Simulation summary

r2SCAN+rVV10 run on amorphous Al2O3 with 7.2 OH per nm², reaction [C5H7O2]* + WCl5 → Cl* + [C5H7O2]WCl4 at a full inhibitor layer of acetylacetone (enol) (bound by Hacac + OH* → C5H7O2* + H2O; 3.6 per nm²), 1.11 nm² cell (remark: not checked against measurements; one patch of a glass that a learned potential made; the slab has a lower form) finished: reaction energy (from the separated reactants to the separated products) = -0.31 eV
PBE0-D3(BJ) run on gas-phase reaction Zr(NEt2)(OMe)3 → Zr(NEt2)(OMe)2 + OMe (remark: not checked against measurements) finished: bond dissociation enthalpy at 298 K = 447.1 kJ/mol, reaction entropy at 298 K and 1 bar = 175 J/(mol K)
ωB97M-V/SMD//B3LYP-D4 with no outer waters run on aqueous [Au(C5H7O2)(H2O)3]²⁺ ion, square planar, singlet, ligand bound by 1 C; ligand, in any protonation state: acetylacetonate (remark: a structure keeps a stray imaginary mode) finished: Wiberg bond order from Au to the ligand's C = 0.68, lowest Wiberg bond order from Au to water = 0.18, highest Wiberg bond order from Au to water = 0.38
HISS + transition-state theory with a kT/h prefactor run on near-interface Si dangling bond (back bonds: 2 Si, 1 O) in a HfO2/SiO2/Si(001) stack, 0.6 Å into the Si from interface 1, the upper (001) face of Si against SiO2, total charge 0, reaction: Si• + H2S → Si-SH + H (remark: one path at one site in one model; the released atom ends up bonded, not free; more than one step, with one saddle converged; not checked against measurements) finished: log10 of the zero-point-corrected forward rate per second (at 125 °C) = 7.9, log10 of the zero-point-corrected forward rate per second (at 400 °C) = 10.2, log10 of the zero-point-corrected reverse rate per second (at 125 °C) = -5.1, log10 of the zero-point-corrected reverse rate per second (at 400 °C) = 2.5